Within PBE0-D3(BJ)//ωB97X-D3(BJ), the gas-phase ligand exchange ZrF4 + Al(N(CH3)2)3 → Zr(N(CH3)2)F3 + Al(N(CH3)2)2F (remark: not checked against measurements) is found to have a ΔH of reaction at 298 K of -4.7 kJ mol⁻¹.

Within PBEsol on rescaled r2SCAN geometries, a free-standing 0.47 nm diameter [100] nanowire of HfSi2 (Cmcm) (4 atoms per repeat, as HfSi3) is found to have a g(EF), electronic density of states per atom at the Fermi level of 0.471 states/(eV atom).

One impact of a neutral 50 eV Ar atom on (0001) surface of α-quartz SiO₂ with 9.7 geminal silanols per nm², after 9.7 OH/nm² have been substituted by F (impinging normally, impact parameters 1.19 Å (F, 1.3 Å above the top) and 1.39 Å (Si, at the top), slab 0 K) was studied in r2SCAN+rVV10 on r2SCAN geometries (remark: not checked against measurements; one trajectory, not a mean), where its reaction energy for initial slab + free projectile → relaxed slab + outgoing species at rest equals 4.00 eV.

The reaction O-SnBr3* + H2O → O-SnBr2(OH)* + HBr (co-reactant's ligand exchange; following O-H* + SnBr4 → O-SnBr3* + HBr; the grafted Sn is bonded to one O and one OH of the surface) on hydroxylated rutile SnO2(110), with 4.7 terminal OH and 4.7 bridging OH per nm² (1.29 nm² cell) was studied in ωB97M-V//r2SCAN+rVV10 (remark: not checked against measurements; sensitive to the slab's thickness), where its adsorption energy before reaction (negative if bound) equals -0.60 eV, its reaction energy ΔE, separated reactants → separated products equals 0.49 eV, its reaction energy to the adsorbed product state, referenced to the separated reactants, before desorption equals 0.23 eV and its product desorption energy equals 0.26 eV.